HSE06 run on ordered Hf₀.₅Zr₀.₅O₂ in Pc, Sc_Hf–Sr_Hf center, polar orthorhombic phase, Hf and Zr in alternate (001) planes, charge 0, spin 1/2, about C1 symmetry, nucleus: O with 2 Hf at 2.04 to 2.13 Å and 1 Zr at 2.16 Å, 4.56 Å from the atom with the most spin (remark: a lower, rearranged state exists) finished: principal ¹⁷O hyperfine value (smallest in size) = 0.09 MHz, principal ¹⁷O hyperfine value (middle in size) = 0.17 MHz, principal ¹⁷O hyperfine value (largest in size) = -7.90 MHz, core-polarization part of the isotropic ¹⁷O hyperfine coupling = 2.17 MHz
HSE06 run on m-hafnium oxide, Sc_Hf–Hᵢ center, charge -1, spin 1/2, about C1 symmetry, nucleus: O with 1 H at 0.99 Å, 1 Sc at 2.12 Å and 2 Hf at 2.19 to 2.21 Å, 2.19 Å from the atom with the most spin (remark: this charge is never the stable one) finished: principal ¹⁷O hyperfine value (smallest in size) = -26.7 MHz, principal ¹⁷O hyperfine value (middle in size) = -27.2 MHz, principal ¹⁷O hyperfine value (largest in size) = -55.2 MHz, core-polarization part of the isotropic ¹⁷O hyperfine coupling = 6.84 MHz
HSE06 run on monoclinic gallia, Ga-site Tc, charge +1, spin 3/2, on the Ga site with 6 O at a mean 2.00 Å, about Cs symmetry, nucleus: O with 2 Ga at 1.86 to 1.99 Å and 1 Tc at 1.97 Å, 1.97 Å from the atom with the most spin, mean of 2 alike finished: principal ¹⁷O hyperfine value (smallest in size) = -1.35 MHz, principal ¹⁷O hyperfine value (middle in size) = 4.56 MHz, principal ¹⁷O hyperfine value (largest in size) = -8.75 MHz, core-polarization part of the isotropic ¹⁷O hyperfine coupling = 3.40 MHz
HSE06 run on sapphire (alumina), Ca_Al–Hᵢ center, charge -1, spin 1/2, about C1 symmetry, nucleus: O with 3 Al at 1.81 to 1.93 Å, 1 H at 1.98 Å and 1 Ca at 2.08 Å, 1.98 Å from the atom with the most spin (remark: this charge is never the stable one) finished: principal ¹⁷O hyperfine value (smallest in size) = -42.7 MHz, principal ¹⁷O hyperfine value (middle in size) = -42.8 MHz, principal ¹⁷O hyperfine value (largest in size) = -71.1 MHz, core-polarization part of the isotropic ¹⁷O hyperfine coupling = 6.67 MHz
HSE06 run on monoclinic zirconia, Te_O, charge -1, spin 1/2, on the O site with 3 Zr at a mean 2.09 Å, about C1 symmetry, nucleus: O with 4 Zr at 2.11 to 2.28 Å, 2.11 Å from the atom with the most spin finished: principal ¹⁷O hyperfine value (smallest in size) = 6.90 MHz, principal ¹⁷O hyperfine value (middle in size) = 10.2 MHz, principal ¹⁷O hyperfine value (largest in size) = -11.1 MHz, core-polarization part of the isotropic ¹⁷O hyperfine coupling = 2.70 MHz